With r2SCAN, we obtain for Cl in bcc W at the Σ = 3 symmetric tilt boundary, GB plane (112), rotation axis [1-10] (solute concentration at the boundary of 1 atom/0.74 nm²) (remark: not checked against measurements) a surface segregation energy from a substitutional site in bulk W, solute at its most stable site on either fracture surface (negative if bound) of -7.97 eV.